MACE-MPA-0 (machine-learned potential) run on orthorhombic NiMo (Pmma, #51) finished: volume = 13.1 Å^3/atom
TPSS run on rhombohedral RhAuSe₂ (R-3m, #166) (remark: doubtful: it includes the strain energy of another functional's geometry) finished: formation energy from the elements = -0.20 eV per atom
DD-r2SCANH run on spinel zinc indate finished: theoretical band-gap energy = 3.93 eV
DFT-LDA run on rhombohedral Zn₂KBS₃Cl₂ (R32, #155) finished: conduction-band effective mass = 1.42 m_e